monoclinic O2Zr [No. 14], Ti_Zr-N_O pair, charge +4, at a 3-fold site of O, C1 symmetry, local vibrational mode: the highest of 2, mainly a stretch of O-N by r2SCAN (remark: its lab check passed, but had no case like this) → harmonic wavenumber shift Δν for ¹⁵N-for-¹⁴N substitution at the defect's nitrogen atom -23.1 cm-1, change in harmonic vibrational frequency on ¹⁸O labelling of one ¹⁶O lying 1.34 Å from the N of the defect -19.7 cm-1
4H-SiC [P63mc], Si on C's site next to Si on C's site, 4H polytype, charge 0, Cs symmetry, local vibrational mode: the 3rd highest of 5, in a phonon gap by r2SCAN (remark: its lab check passed, but had no case like this) → ²⁸Si→³⁰Si isotope shift of the harmonic frequency for the defect's Si atom -10.7 cm-1